Computed values

DFT-LDA predicts that rock-salt tin monotelluride [Fm-3m] (uniaxially strained by +1.5% along [111]) has a reflectance at 589 nm of 74.48 %, a refractive index at 589 nm of 3.166, an extinction coefficient at 589 nm of 5.681, a refractive index at 193 nm of 1.493 and an extinction coefficient at 193 nm of 2.085. In experiments on unstrained SnTe (Fm-3m), the refractive index is 6.5 (at 1000 nm, 298 K). r2SCAN meta-GGA predicts that orthorhombic ordered Ba0.25Sr0.75O2 [Pmm2] ([001]–[100] shear strain: +2.25%) has a reflectance at 589 nm of 7.193 %, a refractive index at 589 nm of 1.733, an extinction coefficient at 589 nm of 0.000, a refractive index at 193 nm of 1.974 and an extinction coefficient at 193 nm of 0.147.